First-principles data

- rhodium silicide (RhSi) (Pnma), Zn substitutional on Rh: PBEsol on r2SCAN geometries (remark: not checked against measurements) dissolution energy of Zn with elemental bulk Zn and Rh as reference states 2.10 eV
- ruthenium (Ru) (P6_3/mmc), decohesion at a (0001) layer of arsenic atoms substituting for ruthenium, 3.95 As per nm² or 1 per 4 primitive cells of the plane, neutral cell, cut between atomic planes 2.13 Å apart: r²SCAN (remark: r2SCAN probably overstates the clean faces' magnetism) tensile stress across the cleavage plane when rigidly opened by 0.25 Å 27.1 GPa, tensile stress across the cleavage plane when rigidly opened by 0.45 Å 31.8 GPa, tensile stress across the cleavage plane when rigidly opened by 0.65 Å 30.1 GPa, tensile stress across the cleavage plane when rigidly opened by 0.9 Å 25.9 GPa, tensile stress across the cleavage plane when rigidly opened by 1.4 Å 16.1 GPa, tensile stress across the cleavage plane when rigidly opened by 2.2 Å 5.85 GPa
- the reaction NiCp(NO)* → Ni(NO)* + (Cp)* on Al-terminated NiAl(100): harmonic transition-state theory on optB88-vdW//rev-vdW-DF2 (remark: the same calculation in rev-vdW-DF2 missed its lab check on barriers; an adsorbate's ring lies on the surface, and has nearly left its metal; it probably has a faster way to split; no saddle, and the path may rise further) log10 of the forward rate constant in s⁻¹ at 200 °C 10.6, log10 of the forward rate constant in s⁻¹ at 300 °C 11.0, log10 of the forward rate constant in s⁻¹ at 400 °C 11.3
- Ga–O cleavage reaction Ga(OH)2(H2O)–OSi(OH)3 + H2O2 in water (gallium silicate cluster model, O–O bond unbroken), 3 further explicit waters, etchant at 1 mol/L, a path on which the metal first binds the new group: r2SCAN-D4/SMD//B3LYP-D4 (remark: this method missed its lab check; includes the metal's uptake of water; the metal may hold too few waters; forms with a further bridge, which can be much lower, were left out) relative Gibbs energy of IM3 (bond unbroken, new non-aqua ligand on the metal center, separated reactants = 0, 25 °C) 3.0 kJ/mol, Gibbs free energy of the fourth transition state (Ga-O bond cleavage) relative to the separated reactants at 25 °C 22.9 kJ/mol, ΔG of the product complex vs. separated reactants (25 °C) -0.4 kJ/mol